Simulation summary

formula & symmetry & method & remark & cell volume per atom [Å³ per atom] \\
\hline
CuSnSb & F$\bar{4}$3m & PET-MAD-S 1.6 (machine-learned potential) & - & 23.0 \\
CrPd$_4$ & I4/m & LDA & not the ground state & 13.8 \\
PbCdSnS$_3$ & P3m1 & HSE06 & - & 23.8 \\
PdAu$_2$Sn$_2$Sb$_2$ & C2/m & r2SCAN & - & 23.3 \\
LaPdPb & P$\bar{6}$2m & r2SCAN & - & 25.0 \\
YZn$_2$Ga$_2$ & I4/mmm & PBEsol & - & 17.5 \\
SiGe$_7$ & Amm2 & PET-MAD-S 1.6 (machine-learned potential) & - & 23.9 \\
In$_5$P$_4$Sb & Imm2 & PBEsol & - & 27.0 \\